Computed values

Li14P2N6O3 (P-3), +1.2% biaxial strain in the (0001) plane; r2SCAN; E_strain 1.139 meV per atom; mean in-plane stress σ∥ (positive = tensile) 2.603 GPa
In5Ga3Te4Se4 (P3m1), biaxial ε∥ = -0.5%, (0001) plane; r2SCAN+D3(BJ); E_strain 0.430 meV per atom; mean in-plane stress σ∥ (positive = tensile) -0.403 GPa
Ni3In (P63/mmc), uniaxially strained by -2.4% along [0001]; PET-OMat-S (machine-learned potential); E_strain 5.057 meV per atom; uniaxial stress (+ tensile, − compressive) -5.246 GPa
In2Al5As4Sb3 (R3m), uniaxially strained by +0.75% along [0001]; PBEsol; E_strain 0.460 meV per atom; uniaxial stress (+ tensile, − compressive) 0.736 GPa
BaSrRhH5 (Imm2), uniaxially strained by -2.4% along [100]; HSE06; E_strain 1.634 meV per atom; uniaxial stress (+ tensile, − compressive) -1.305 GPa
RuPtCoAl3 (P4mm), -3% biaxial strain in the (001) plane; PET-OMat-S (machine-learned potential); E_strain 22.82 meV per atom; mean in-plane stress σ∥ (positive = tensile) -8.873 GPa
Cs2AgCuBr6 (I4/mmm), +3% biaxial (001) strain at constant perpendicular cell length; PET-MAD-S 1.6+D3(BJ) (machine-learned potential); E_strain 9.250 meV per atom; mean in-plane stress σ∥ (positive = tensile) 1.391 GPa
zinc-blende cadmium telluride (F-43m), sheared by +3% between the [001] and [110] axes; LDA; E_strain 2.038 meV per atom; tangential stress 0.663 GPa
Pb6CdS7 (I4/mmm), biaxial ε∥ = -0.5%, (001) plane; PET-OMAD-S (machine-learned potential); E_strain 0.544 meV per atom; mean in-plane stress σ∥ (positive = tensile) -0.704 GPa
Sr3BiO6 (R-3), uniaxially strained by +0.5% along [0001]; LDA; E_strain 0.065 meV per atom; uniaxial stress (+ tensile, − compressive) 0.418 GPa
Sr6AsP2At3 (C2/m), uniaxially strained by +2% along [100]; r2SCAN; E_strain 2.233 meV per atom; uniaxial stress (+ tensile, − compressive) 1.022 GPa
LaCdIn2Al4 (P4/mmm), uniaxially strained by +3% along [110]; SevenNet-0 (machine-learned potential); E_strain -1.409 meV per atom; uniaxial stress (+ tensile, − compressive) -0.516 GPa
CrInTe4 (P2/m), -3% uniaxial strain along [010]; SevenNet-l3i5 (machine-learned potential); E_strain 2.659 meV per atom; uniaxial stress (+ tensile, − compressive) -0.994 GPa
Au2Ag6Bi (Immm), sheared by +0.75% between the [100] and [001] axes; HSE06; E_strain 0.133 meV per atom; tangential stress 0.293 GPa
HfNiGa (P-62m), biaxial ε∥ = -3%, (0001) plane; PET-OMat-S (machine-learned potential); E_strain 8.315 meV per atom; mean in-plane stress σ∥ (positive = tensile) -2.651 GPa
YSc2Al2N5 (R3m), -3% biaxial (0001) strain at constant perpendicular cell length; SevenNet-0 (machine-learned potential); E_strain 34.45 meV per atom; mean in-plane stress σ∥ (positive = tensile) -17.73 GPa